Simulation summary

Crystal  Symmetry  Case  Functional  Remark  Result
InCl₂(H₂O)-SbH₂ + Br₂ reaction in water (In–Sb bond oxidation, cluster model of InSb)  -  3 further explicit waters, etchant at 1 mol/L, an alternative to the lowest path found, multistep oxidation  ωB97M-V/SMD//B3LYP-D4  this method missed its lab check; rough, as a constrained structure stands in for a saddle; the vibrations don't confirm a saddle; the metal has fewer neighbors than in many solids, so may react far more easily than its film; the metal may hold too few waters; ωB97M-V's barriers on metals are below measured ones  ΔG‡(25 °C, largest rise from reactants or any earlier minimum) 43.7 kJ mol⁻¹
the reaction Ru(C2H5)Cp(CO)2* → Ru(C2H4)Cp(CO)2* + H* on Ru(0001) precovered with 10.1 O per nm²  -  1.59 nm² cell  RPBE//rev-vdW-DF2  it binds differently on the clean surface; the top lies below the separated reactants or products  TS energy shift, covered minus clean surface, gas-referenced 0.23 eV
gas-phase reaction WF6 + SiH3OH → W(OSiH3)F5 + HF  -  second reactant: a molecular model of a lone silanol, in its smallest model; surface modeled: silica  transition-state theory with Eckart tunneling on CCSD(T)//ωB97X-D3(BJ)  not checked against measurements; its basis overbinds saddles with such heavy atoms, so the barrier is probably too low  decadic logarithm of the reaction rate constant in cm³ per molecule per second at 100 °C in the high-pressure limit -22.1; decadic logarithm of the reaction rate constant in cm³ per molecule per second at 200 °C in the high-pressure limit -20.5; decadic logarithm of the reaction rate constant in cm³ per molecule per second at 300 °C in the high-pressure limit -19.5; decadic logarithm of the reaction rate constant in cm³ per molecule per second at 400 °C in the high-pressure limit -18.7
gas-phase ion-pair formation e⁻ + TiMeF2 → TiMeF⁺ + F⁻ + e⁻  -  -  ωB97M-V//ωB97X-D3(BJ)  not checked against measurements  thermodynamic energy threshold E_thr at 0 K 10.26 eV
the aqueous cleavage of the Si-O bond of Si(CH3)(OH)2-OSiH3 (a cluster model of a low-k organosilicate) by F⁻ with NH4⁺  -  3 further explicit waters, etchant at 1 mol/L, its parts already together, associative path  ωB97M-V/SMD//B3LYP-D4  this method missed its lab check  electronic energy of the pre-reaction complex with respect to the separated reactants -51.7 kJ mol⁻¹; electronic energy of the first transition state (Si-F bond formation) relative to the separated reactants -17.7 kJ mol⁻¹; E_el(adduct intermediate) − E_el(separated reactants) -34.4 kJ mol⁻¹; second-step (Si–O bond scission) transition-state electronic energy relative to the reactants at infinite separation -10.6 kJ mol⁻¹; electronic energy of the post-reaction complex with respect to the separated reactants -31.2 kJ mol⁻¹
TiN(111) with a complete O monolayer at the would-be N positions and 1/3 ML of H bound to O  -  N atom (in NH3, which has no bond to the surface; bonded to 3 H; accepting an H bond from O) of reacted NH2 (turned into NH3 (with H from the slab, with no bond to the surface)), coverage 1.08 per nm²  r2SCAN ΔSCF on r2SCAN+rVV10 geometries  not checked against measurements; an idealized termination; other products may be lower  N 1s BE shift due to initial-state effects, relative to N with bonds to 3 H in NH₃ vapor, with the adsorbate-free surface's WF added 1.08 eV
Ta₂P  Pnnm  -  rev-vdW-DF2  -  maximum phonon frequency without LO-TO splitting 427 cm⁻¹; zero-point energy 0.039 eV per atom; molar vibrational entropy at 298 K (per mole of formula units) 89.7 J/(mol K)
HCN on the Si-terminated (111) surface of C54-phase TiSi₂  -  -  rev-vdW-DF2  this method missed its lab check on binding energies  harmonic Gibbs free energy of adsorption at 10 Pa and 200 °C -0.39 eV; harmonic Gibbs free energy of adsorption at 10 Pa and 300 °C -0.13 eV; harmonic Gibbs free energy of adsorption at 10 Pa and 400 °C 0.13 eV
fcc Ir(100) surface with one Ti adatom per surface cell  -  118 Å² surface cell  r2SCAN + Boltzmann transport  this method missed its lab check  fraction of drift momentum lost in surface scattering, 1 - p (0 if specular) 0.428; Δρ·d per surface, thick-film limit 3.18 μΩ cm nm; non-specular (diffuse) scattering cross section per defect 19.1 Å²; Δ(ρt)/n_d with n_d in nm⁻² (clean surface as reference) 1.42 μΩ cm nm
gas-phase reaction Te(OMe)2 + H2O → Te(OH)(OMe) + MeOH  -  -  PBE0-D3(BJ)  not checked against measurements; the barrier from the reactants' complex may be much higher  enthalpy of activation, ΔH‡, at T = 298 K for a single step, with separated reactants as the zero of enthalpy 42.1 kJ mol⁻¹; entropic term ΔS‡ of the one-step barrier at 298 K and 1 bar, measured from separated reactants -158 J/(mol K)
non-crystalline In–Ga–Zn oxide with [In]:[Ga]:[Zn] = 1:3:2  -  Ga atom (bonded to 4 O at 1.83 to 1.90 Å) (the higher in coupling of 2 such), defect-free, quenched sample 1  LAK on r2SCAN geometries  such values missed their lab check; a learned potential made the glass  NQCC C_Q for Ga-71 14.3 MHz
W(110) at a terrace loading of 8.0 F/nm²  -  etch step *WF3 + *F → WF4(g) (the W is an adatom, and takes F from the terrace), 1.13 nm² cell  r2SCAN+rVV10  -  q_Bader(F, reacting atom) at the TS -0.73 e
elementary step Mo(cyclo[C(CHCH₃)CHCHCHCHCH])(ads) → Mo(ads) + cyclo[C(CHCH₃)CHCHCHCHCH](ads) on the Mo(110) surface  -  -  optB88-vdW//rev-vdW-DF2  the same calculation in rev-vdW-DF2 missed its lab check; close to its periodic image, so may depend on the cell's size  barrier height from the adsorbed reactant to the transition state 0.49 eV
a-HfO₂ with a surface OH coverage of 6.7 per nm²  -  reaction O-H* + Hf(NMe2)4 → O-Hf(NMe2)3* + HNMe2 (Hf(NMe2)4 = tetrakis(dimethylamido)hafnium) at a full inhibitor layer of ethanol (bound by EtOH + OH* → C2H5O* + H2O; 5.9 per nm²), less one molecule per cell,, 1.19 nm² cell  rev-vdW-DF2//r2SCAN+rVV10  not checked against measurements; an unconfirmed saddle; one patch of a glass that a learned potential made  apparent barrier (transition state vs. separated reactants) 0.41 eV; energy barrier with respect to the adsorbed state 1.10 eV; transition-state destabilization by the inhibitor (positive if raised), inhibited minus uninhibited surface at their respective best sites 2.08 eV
scandium and phosphorus co-doped tetragonal-phase Hf₀.₅Zr₀.₅O₂ (P42/nmc), at 3.12% and 3.12% of cation sites, respectively  -  stress-free, one quasi-random Hf15Zr15ScPO64 cell  r2SCAN+rVV10  this method missed its lab check; functionals disagree widely  mean strain-clamped static permittivity, electronic plus ionic 49.1; smallest principal component of the clamped static dielectric tensor 21.6; intermediate principal value of the clamped static dielectric tensor 58.6; maximum principal static dielectric constant, strain-clamped 67.1
amorphous InGaZnO4 (cooled at 3 K/ps)  -  Ga atom (neighbours O at 1.81, 1.81 and 1.87 Å; nearest metal Zn at 2.82 Å; 1.55 Å from the defect) with the most spin in its sphere at an O vacancy (charge +1; the missing O was bonded to 2 In, 1 Ga and 1 Zn; nearest metals Ga at 1.5 Å, Zn at 2.0 Å, In at 2.1 Å, In at 2.6 Å and Zn at 3.3 Å)  HSE06 on r2SCAN geometries  a learned potential made the glass; this form is never the stable one in HSE06  s-orbital spin population in the atom's PAW sphere 0.060 electrons; p-orbital spin population in the atom's PAW sphere 0.081 electrons; net spin of d character in the atom's projector augmented-wave sphere 0.013 electrons
sinoite (Si₂N₂O)  -  hydrogen–phosphorus defect pair (Hᵢ–P_Si), charge +1, spin 1/2, about C1 symmetry, nucleus: Si with 1 O at 1.62 Å and 3 N at 1.72 to 1.74 Å, 2.82 Å from the atom with the most spin  DD-PBE0 on HSE06 geometries  this charge is never the stable one; the isotropic part lacks core polarization  ²⁹Si a_iso -1.58 MHz; ²⁹Si dipolar hyperfine coupling T (A∥ = a_iso + 2T) -0.55 MHz
initially bare bixbyite Y₂O₃(111) surface after replacement of 6.2 O/nm² with Cl (2 Cl per O replaced)  -  1.94 nm² cell  r2SCAN+rVV10  a rebuilt layer, which a real surface needn't reach  mean Bader charge before modification of surface Y bonded to 3 Cl of the added atoms 2.18 e; average Bader charge on surface Y atoms with 3 added Cl, after surface modification 2.18 e; average backbond length to O before the modification for surface Y bound to 3 of the added Cl (intact backbonds only) 2.247 Å; mean d(Y–O) of intact back bonds, post-modification, surface Y with 3 added Cl 2.252 Å
tetragonal (P42/nmc) Hf0.5Zr0.5O2 with Mg on 3.12% of the cation sites and compensating vacancies on 1.56% of the O sites  -  stress-free, one quasi-random Zr16Hf15MgO63 cell  r2SCAN+rVV10  -  cell volume normalized per cation site 33.17 Å3
Si(111), with one F on each top Si atom  -  etch step (*Si)3Si• + HCl(g) → (*Si)3SiCl + H(g) (the dangling bond taking Cl from HCl), 1.15 nm² cell  transition-state theory on rev-vdW-DF2//r2SCAN+rVV10  r2SCAN+rVV10 missed its lab check on barriers; semilocal DFT tends to lower or remove radicals' barriers  log10 of the rate per vacant site in s⁻¹ for barrier crossing from the gas phase, 1 Torr and 25 °C -4.2; log10 of the rate per vacant site in s⁻¹ for barrier crossing from the gas phase, 1 Torr and 250 °C -0.6; log10 of the rate per vacant site in s⁻¹ for barrier crossing from the gas phase, 1 Torr and 600 °C 1.5; log10 of the rate constant (s⁻¹) from the adsorbed state at 25 °C 1.2; log10 of the rate constant (s⁻¹) from the adsorbed state at 250 °C 6.1
N2H4 adsorbed on a free monolayer of MoS2  -  coverage 0.72 per nm², intact  HSE06-D3//r2SCAN+rVV10  not checked against measurements  adsorption energy, defined as E(adsorbate/surface) − E(surface) − E(free adsorbate) -0.31 eV
hydroxylated alpha-phase Al₂O₃ (0001) with 15.3 × 10¹⁴ bridging OH groups per cm²  -  F atom (bonded to Si; accepting 2 H bonds from O; one of 4 alike) of intact adsorbed SiF4, coverage 0.73 per nm²  r2SCAN on r2SCAN+rVV10 geometries  a bond of the surface opens  F Bader charge (ground state) -0.84 e; final-state Bader charge of F, including the core-hole charge -0.03 e; extra electrons in the adsorbate's Bader volumes with the core hole relative to the ground state (overestimate of charge transfer) 0.12; spread of initial-state F 1s binding-energy shifts over like sites (maximum minus minimum) 0.38 eV
the reaction Mo((CH3)3CN)2(N(CH3)2)2* → Mo((CH3)3CN)2(N(CH3)2)* + N(CH3)2* on Si-terminated tetragonal MoSi2(112) precovered with 15.7 Si per nm²  -  1.65 nm² cell  RPBE//rev-vdW-DF2  the surface itself rearranges; the layer rearranges into a lower form than its reference; the search may have missed a lower arrangement of the layer; the layer is metastable  barrier height from the adsorbed reactant to the transition state 0.41 eV; E_TS − E(gas-phase reactant) 0.04 eV
2H-WSe₂  -  niobium–nitrogen defect pair (NbW–NSe), 2H polytype, at the measured lattice, charge 0, Cs symmetry, local vibrational mode: the highest of 3  HSE  -  harmonic vibrational wavenumber 620 cm⁻¹
H⁻ production by DEA to gas-phase SnH₂(CF₃) with SnH(CF₃) as the neutral fragment  -  -  B2GP-PLYP-D3(BJ)//ωB97X-D3(BJ)  not checked against measurements  thermodynamic energy threshold E_thr at 0 K 1.27 eV
van der Waals stack of two oppositely oriented PtS₂ monolayers in the AbC AcB arrangement  -  under a vertical pressure of 2 GPa, sites lettered from the bottom, anions in capitals  HSE06 on r2SCAN+rVV10 geometries  not checked against measurements  change in average atomic-site electrostatic potential from the bottom layer to the top layer 126.3 mV
*CHCHCHCHCH → *CHCHCHCCH + *H on NbSi₂(101̄2) (Si-terminated)  -  -  rev-vdW-DF2  not checked against measurements  Δ_rE for separately adsorbed species -0.44 eV
ZrO₂  Pca2₁  strontium on the zirconium site (SrZr)  HSE  this charge state isn't settled  d_min(Sr–O), q = +2 2.25 Å; off-center displacement of Sr (charge state +2) 0.26 Å; d_min(Sr–O), q = +1 2.26 Å; off-center displacement of Sr (charge state +1) 0.08 Å; d_min(Sr–O), q = 0 2.26 Å; off-center displacement of Sr (charge state 0) 0.08 Å
the aqueous half-reaction [Cu(C2H8N2)2(H2O)]²⁺ + e⁻ ⇌ [Cu(C2H8N2)2]⁺ + H2O  -  ligand, in any protonation state: ethylenediamine  ωB97M-V/SMD//B3LYP-D4 with 12 explicit outer waters  the method's mean absolute error on like measurements is 0.19 V  standard potential E° vs. SHE -0.43 V
the gas-phase reaction AlCl2(NC4H8) → AlCl2 + NC4H8  -  NC4H8: pyrrolidino  a collision-limit estimate on ωB97M(2)//PBE0-D3(BJ)  not checked against measurements  log10 of an upper bound on the high-pressure rate constant in s⁻¹ at 200 °C -23.4; log10 of an upper bound on the high-pressure rate constant in s⁻¹ at 300 °C -15.8; log10 of an upper bound on the high-pressure rate constant in s⁻¹ at 400 °C -10.5
NiRhAs  P4/nmm  r2SCAN structure  LAK + Boltzmann transport with a constant relaxation time  the same calculation in r2SCAN missed its lab check on Hall coefficients for a constant mean free path  ordinary R_H at 295 K (H ∥ a, low-field limit, negative if electron-like) -3.85 ×10⁻¹⁰ m³/C; low-field ordinary R_H (295 K, H ∥ c) 2.60 ×10⁻¹⁰ m³/C; directional mean of the ordinary Hall coefficient for ω_cτ ≪ 1 at 295 K (R_H < 0 for electrons) -1.70 ×10⁻¹⁰ m³/C
interstitial N at the coincidence interface of tetragonal MoSi2(110) with Ti(0001)  -  one solute atom per 0.71 nm², matched at 4:9 surface cells, rotated by 0.1°, Ti strained by 2.8% and 2.5%  GGA-PBEsol  the same calculation in r2SCAN missed its lab check; an idealized interface, with no sites tried inside the Ti; the conductor would break within itself first  Rice-Wang change in cleavage work per impurity atom (negative when embrittling), impurity left on the Ti side of the cleaved interface -0.54 eV